Si, Au–F complex (Au_Si–F_i), charge +1, spin 1/2, about Cs symmetry, nucleus: Si with 4 Si at 2.34 to 2.35 Å, 3.72 Å from the atom with the most spin; r²SCAN on HSE06 geometries; site spin magnetisation (Voronoi-cell integration) 0.053 electrons